amorphous SiO2 with 4.1 OH per nm², RuO4 adsorbed on a full inhibitor layer of (dimethylamino)trimethylsilane (bound by SiMe3(NMe2) + H* → SiC3H9* + C2H7N; 2.8 per nm²), 1.45 nm² cell by transition-state theory on HSE06-D3(BJ)//r²SCAN+rVV10 (remark: not checked against measurements; one patch of a glass that a learned potential made; the slab has a lower form; with estimated vibrations) -> Arrhenius activation energy of molecular desorption (250 °C) 0.29 eV, log10 of the rate constant of molecular desorption in s⁻¹ (150 °C) 11.9, log10 of the rate constant of molecular desorption in s⁻¹ (250 °C) 12.6, log10 of the rate constant of molecular desorption in s⁻¹ (350 °C) 13.0
bare W(110), MoOCl4 adsorbed on a full inhibitor layer of butanal (bound by butanal → C4H7O* + ½ H2; 4.0 per nm²), 1.48 nm² cell by transition-state theory on r²SCAN+rVV10 (remark: not checked against measurements; it binds more strongly between the inhibitors; rates may be too high at low temperature; the adsorbed precursor is ionized, so this holds only at about one per cell; with estimated vibrations) -> Arrhenius activation energy of molecular desorption (400 °C) 1.22 eV, log10 of the prefactor of molecular desorption in s⁻¹ (400 °C) 16.6, log10 of the rate constant of molecular desorption in s⁻¹ (250 °C) 4.8, log10 of the rate constant of molecular desorption in s⁻¹ (400 °C) 7.5, log10 of the rate constant of molecular desorption in s⁻¹ (550 °C) 9.1
a-Si3N4 with an areal density of 4.3 per nm² for NH2 and 4.3 per nm² for NH, tetrakis(dimethylamido)hafnium adsorbed on a full inhibitor layer of butyltrihydroxysilane (bound by Si(nBu)(OH)3 + NH2* → SiC4H11O3* + NH3; 3.4 per nm²), 1.16 nm² supercell by transition-state theory on HSE06-D3(BJ)//r²SCAN+rVV10 (remark: not checked against measurements; one patch of a glass that a learned potential made; the slab has a lower form; with estimated vibrations) -> Arrhenius activation energy of molecular desorption (250 °C) 0.67 eV, log10 of the rate constant of molecular desorption in s⁻¹ (150 °C) 11.1, log10 of the rate constant of molecular desorption in s⁻¹ (250 °C) 12.7
a-Al2O3 with a surface OH coverage of 7.2 per nm², MoO2Cl2 adsorbed on a full inhibitor layer of 1,2,4-triazole (bound by triazole + OH* → C2H2N3* + H2O; 2.7 per nm²), less one molecule per cell,, 1.11 nm² supercell by transition-state theory on optB88-vdW//r²SCAN+rVV10 (remark: not checked against measurements; one patch of a glass that a learned potential made; the slab has a lower form; with estimated vibrations) -> Arrhenius activation energy of molecular desorption (400 °C) 1.46 eV, log10 of the rate constant of molecular desorption in s⁻¹ (250 °C) 2.9, log10 of the rate constant of molecular desorption in s⁻¹ (400 °C) 6.1, log10 of the rate constant of molecular desorption in s⁻¹ (550 °C) 8.1
clean Ru(0001) surface, dicarbonyl(cyclopentadienyl)cobalt adsorbed on a full inhibitor layer of acetylacetone (enol) (bound by Hacac → C5H7O2* + ½ H2; 2.5 per nm²), less one molecule per cell,, 1.57 nm² supercell by transition-state theory on rev-vdW-DF2//r²SCAN+rVV10 (remark: not checked against measurements; with estimated vibrations) -> Arrhenius activation energy of molecular desorption (250 °C) 0.57 eV, log10 of the rate constant of molecular desorption in s⁻¹ (150 °C) 10.3, log10 of the rate constant of molecular desorption in s⁻¹ (250 °C) 11.7, log10 of the rate constant of molecular desorption in s⁻¹ (350 °C) 12.5
a-HfO2 with a surface OH coverage of 6.7 per nm², MoCl5 adsorbed on a full inhibitor layer of (dimethylamino)trimethylsilane (bound by SiMe3(NMe2) + H* → SiC3H9* + C2H7N; 2.5 per nm²), 1.19 nm² supercell by transition-state theory on HSE06-D3(BJ)//r²SCAN+rVV10 (remark: not checked against measurements; one patch of a glass that a learned potential made; with estimated vibrations) -> Arrhenius activation energy of molecular desorption (400 °C) 0.80 eV, log10 of the rate constant of molecular desorption in s⁻¹ (250 °C) 8.8, log10 of the rate constant of molecular desorption in s⁻¹ (400 °C) 10.6, log10 of the rate constant of molecular desorption in s⁻¹ (550 °C) 11.7